First-principles data

With rev-vdW-DF2, we obtain for the reaction SiH3N(CH3)2* → SiH2N(CH3)2* + H* on Si-terminated ZrSi2(021) (axes c < a < b) (remark: not checked against measurements) a ΔEr (each adsorbed species calculated separately) of -0.75 eV.

With RPBE//rev-vdW-DF2, we obtain for the reaction CH3N(C)CH3* → CH3N(C)CH2* + H* on Rh(111) (remark: not checked against measurements) a ΔEr (each adsorbed species calculated separately) of 0.75 eV.